According to DFT-r2SCAN, Ca₂Mg₃ (P4/mmm) has an interband ε2 (3 eV) of 4.9 and an interband ε2 (5 eV) of 1.8.

At the r²SCAN+rVV10 level, AgBa₂Bi₃ (Pmm2) shows an interband ε2 (0.5 eV) of 13, an interband ε2 (0.75 eV) of 12, an interband ε2 (1 eV) of 17, an interband ε2 (1.25 eV) of 20, an interband ε2 (1.5 eV) of 17 and an interband ε2 (2 eV) of 17.

At the DFT-r2SCAN level, C₂CoMnY (I4̄m2) shows an interband ε2 (0.5 eV) of 63, an interband ε2 (0.75 eV) of 47, an interband ε2 (1 eV) of 28, an interband ε2 (1.25 eV) of 23, an interband ε2 (1.5 eV) of 20 and an interband ε2 (2 eV) of 16.

At the DFT-r2SCAN level, Pt3In (P63/mmc) shows an interband ε2 (0.5 eV) of 57, an interband ε2 (0.75 eV) of 74, an interband ε2 (1 eV) of 51, an interband ε2 (1.25 eV) of 31, an interband ε2 (1.5 eV) of 25 and an interband ε2 (2 eV) of 26.

According to DFT-r2SCAN, BaIn₄Pt₃ (P4/mmm) has an interband ε2 (3 eV) of 8.3 and an interband ε2 (5 eV) of 4.4.

At the DFT-r2SCAN level, La₄N₅Ta (I4) shows an interband ε2 (0.5 eV) of 32, an interband ε2 (0.75 eV) of 8.8, an interband ε2 (1 eV) of 7.0, an interband ε2 (1.25 eV) of 5.2, an interband ε2 (1.5 eV) of 3.9 and an interband ε2 (2 eV) of 2.1.

At the DFT-r2SCAN level, C₄Ca₂Co₅ (Fmmm) shows an interband ε2 (3 eV) of 12 and an interband ε2 (5 eV) of 8.8.

At the DFT-r2SCAN level, RbPtGe2 (Cmcm) shows an interband ε2 (3 eV) of 6.0 and an interband ε2 (5 eV) of 5.0.

According to DFT-r2SCAN, Cu₄Sb (I4/m) has an interband ε2 (0.5 eV) of 42, an interband ε2 (0.75 eV) of 35, an interband ε2 (1 eV) of 32, an interband ε2 (1.25 eV) of 29, an interband ε2 (1.5 eV) of 22 and an interband ε2 (2 eV) of 19.

According to DFT-r2SCAN, NbRuTa (P3m1) has an interband ε2 (0.5 eV) of 28, an interband ε2 (0.75 eV) of 31, an interband ε2 (1 eV) of 35, an interband ε2 (1.25 eV) of 41, an interband ε2 (1.5 eV) of 51 and an interband ε2 (2 eV) of 45.

At the DFT-r2SCAN level, CoHfMgRh (F4̄3m) shows an interband ε2 (3 eV) of 11 and an interband ε2 (5 eV) of 10.

According to DFT-r2SCAN, AlGe₂Ni₉ (P4/mmm) has an interband ε2 (0.5 eV) of 29, an interband ε2 (0.75 eV) of 63, an interband ε2 (1 eV) of 80, an interband ε2 (1.25 eV) of 71, an interband ε2 (1.5 eV) of 52 and an interband ε2 (2 eV) of 27.